Within scalar-relativistic MP2, an isolated pair of neutral Se and Tl atoms (lowest electronic state found, relative to the separate atoms) (remark: not checked against measurements) is found to have an interaction energy (0.5 Å apart) of 3286.0 eV, an interaction energy (0.6 Å apart) of 1752.0 eV, an interaction energy (0.7 Å apart) of 1013.8 eV, an interaction energy (0.8 Å apart) of 614.5 eV, an interaction energy (0.9 Å apart) of 377.7 eV and an interaction energy (1 Å apart) of 234.1 eV.
Within scalar-relativistic PBE0, an isolated system of one neutral nickel atom and one neutral rhodium atom (zero of energy at infinitely separated atoms, lowest electronic state obtained) (remark: not checked against measurements) is found to have an interaction energy (0.3 Å apart) of 8024.7 eV, an interaction energy (0.35 Å apart) of 5390.2 eV, an interaction energy (0.4 Å apart) of 3733.1 eV, an interaction energy (0.45 Å apart) of 2669.3 eV, an interaction energy (0.5 Å apart) of 1960.6 eV and an interaction energy (0.6 Å apart) of 1029.9 eV.
an isolated system of one neutral calcium atom and one neutral tantalum atom (zero of energy at infinitely separated atoms, lowest electronic state obtained) was studied in scalar-relativistic PBE0 (remark: not checked against measurements; lacks spin-orbit coupling, which matters here), where its interaction energy (1.6 Å apart) equals 10.74 eV, its interaction energy (1.8 Å apart) equals 4.367 eV, its interaction energy (2 Å apart) equals 1.707 eV, its interaction energy (2.2 Å apart) equals 0.417 eV and its interaction energy (2.4 Å apart) equals -0.230 eV.
an isolated pair of neutral Mg and As atoms (lowest electronic state found, relative to the separate atoms) was studied in scalar-relativistic MP2 (remark: not checked against measurements), where its interaction energy (0.25 Å apart) equals 4784.6 eV, its interaction energy (0.3 Å apart) equals 3133.0 eV, its interaction energy (0.35 Å apart) equals 2123.6 eV, its interaction energy (0.4 Å apart) equals 1485.6 eV, its interaction energy (0.45 Å apart) equals 1073.6 eV and its interaction energy (0.5 Å apart) equals 800.2 eV.